[r2SCAN] LiAg2Cu2 [Cmcm]: volume per atom = 14.2 Å3/atom
[HSE06] Zr2TiN [Immm] (remark: doubtful: it includes the strain energy of another functional's geometry): formation energy = -1.03 eV atom⁻¹